Calculated properties

Compound	Functional	Remark	Result
a single Bi adatom on monolayer 1T-PtSe2	transition-state theory on PBEsol with r²SCAN+rVV10's prefactor	the same calculation in r2SCAN+rVV10 missed its lab check on barriers; a closer site of lower spin may have been missed; assumes that the spin changes freely along the path	jump rate per path along the easiest diffusion direction at 25 °C 1.2e+10 s⁻¹; jump rate per path along the easiest diffusion direction at 100 °C 3.6e+10 s⁻¹; jump rate per path along the easiest diffusion direction at 250 °C 1.3e+11 s⁻¹
Sb adatom on bare MgO(100)	transition-state theory on PBEsol	the same calculation in r2SCAN+rVV10 missed its lab check on barriers; assumes that the spin changes freely along the path; the prefactor is assumed, and may be tenfold off	jump rate per path along the easiest diffusion direction at 25 °C 7100 s⁻¹; jump rate per path along the easiest diffusion direction at 100 °C 560000 s⁻¹; jump rate per path along the easiest diffusion direction at 250 °C 8.7e+07 s⁻¹; jump rate per path along the easiest diffusion direction at 400 °C 1.5e+09 s⁻¹
single In atom adsorbed on monolayer 1T-ZrS2	transition-state theory on rev-vdW-DF2 with r²SCAN+rVV10's prefactor	the same calculation in r2SCAN+rVV10 missed its lab check on barriers	jump rate per path along the easiest diffusion direction at 25 °C 2.2e+10 s⁻¹; jump rate per path along the easiest diffusion direction at 100 °C 4.9e+10 s⁻¹
Au/Rh(111) (single adatom)	transition-state theory on RPBE with PBEsol's prefactor	the same calculation in r2SCAN+rVV10 missed its lab check on barriers	jump rate per path along the easiest diffusion direction at 25 °C 1.7e+10 s⁻¹; jump rate per path along the easiest diffusion direction at 100 °C 4e+10 s⁻¹
a single W adatom on W(110) with Mo in a quarter of its top layer	transition-state theory on PBEsol with r²SCAN+rVV10's prefactor	not checked against measurements; the added element's arrangement is assumed	jump rate per path along the easiest diffusion direction at 25 °C 0.00019 s⁻¹; jump rate per path along the easiest diffusion direction at 100 °C 0.31 s⁻¹; jump rate per path along the easiest diffusion direction at 250 °C 1400 s⁻¹; jump rate per path along the easiest diffusion direction at 400 °C 150000 s⁻¹
a single W adatom on Cu(111) with Pb in a quarter of its top layer	transition-state theory on RPBE with r²SCAN+rVV10's prefactor	not checked against measurements; the adatom is metastable, as it's lower once it enters or rearranges the surface; functionals disagree on its spin; the added element's arrangement is assumed	jump rate per path along the easiest diffusion direction at 25 °C 0.22 s⁻¹; jump rate per path along the easiest diffusion direction at 100 °C 94 s⁻¹; jump rate per path along the easiest diffusion direction at 250 °C 93000 s⁻¹; jump rate per path along the easiest diffusion direction at 400 °C 4.2e+06 s⁻¹
a single Mg adatom on Ta(110)	transition-state theory on PBEsol with r²SCAN+rVV10's prefactor	the same calculation in r2SCAN+rVV10 missed its lab check on barriers; only a scale, as the barrier is under 3 kT	jump rate per path along the easiest diffusion direction at 250 °C 1.2e+11 s⁻¹; jump rate per path along the easiest diffusion direction at 400 °C 2.1e+11 s⁻¹
Si adatom on bare InP(110)	transition-state theory on PBEsol with r²SCAN+rVV10's prefactor	the same calculation in r2SCAN+rVV10 missed its lab check on barriers; the adatom is metastable, as it's lower once it enters or rearranges the surface	jump rate per path along the easiest diffusion direction at 25 °C 11 s⁻¹; jump rate per path along the easiest diffusion direction at 100 °C 2500 s⁻¹; jump rate per path along the easiest diffusion direction at 250 °C 1.2e+06 s⁻¹; jump rate per path along the easiest diffusion direction at 400 °C 3.8e+07 s⁻¹
isolated Ta adatom on Ru(0001) under 1.5% biaxial compressive strain	transition-state theory on PBEsol with r²SCAN+rVV10's prefactor	not checked against measurements	jump rate per path along the easiest diffusion direction at 25 °C 2500 s⁻¹; jump rate per path along the easiest diffusion direction at 100 °C 160000 s⁻¹; jump rate per path along the easiest diffusion direction at 250 °C 1.7e+07 s⁻¹; jump rate per path along the easiest diffusion direction at 400 °C 2.3e+08 s⁻¹
Ge adatom on bare TiC(100)	transition-state theory on rev-vdW-DF2 with r²SCAN+rVV10's prefactor	the same calculation in r2SCAN+rVV10 missed its lab check on barriers; only a scale, as the barrier is under 3 kT	jump rate per path along the easiest diffusion direction at 400 °C 1.2e+11 s⁻¹